At the PET-MAD-S 1.6+D3(BJ) (machine-learned potential) level, Ag1 Cu1 Ga2 Se4 (No. 121) shows a formation energy of -0.52 eV/atom.
According to r2SCAN+D3(BJ)-ATM, Al1 In1 O6 Y2 (No. 8) (remark: doubtful: it includes the strain energy of another functional's geometry) has a formation energy of -3.25 eV/atom.
At the r2SCAN level, Au1 La1 S2 (No. 51) shows a formation energy of -1.54 eV/atom.
At the r2SCAN level, Mo1 Pt2 (No. 139) shows a formation energy of -0.24 eV/atom.